Q: What does r2SCAN+rVV10 give for NbO(SeO₃)F [P2₁/m, #11]?
A: The ρ is 4.17 g/cm3, the formation energy with respect to competing phases is 9 meV/atom and the cohesive energy E_c is 5.20 eV/atom.

Q: What does r2SCAN give for Ti3Mo2C3N2 [P63/mmc]?
A: The bulk modulus K is 317 GPa.